DFT results

We ran HSE06 on an O vacancy near the interface of GeO2 on Ge(001) (1.9 Å into the amorphous GeO2 from interface 1, total charge 0, reaction: Ge-Ge + HF → Ge-F + H-Ge) (remark: one path at one site in one model; the products have a lower arrangement; not checked against measurements) and found that its relative energy of the final state (zero: separated neutral site and HF gas molecule) is 0.37 eV.